{"compound": "tetragonal Ti₂MoGa₂", "space_group": "P4/mbm", "method": "DFT-PBEsol", "lowest optical phonon at the zone centre (negative if imaginary) [cm⁻¹]": 75.86}
{"compound": "cubic TaRhCoZn", "space_group": "F-43m", "method": "PET-OMat-S (machine-learned potential)", "lowest optical phonon at the zone centre (negative if imaginary) [cm⁻¹]": 158.0}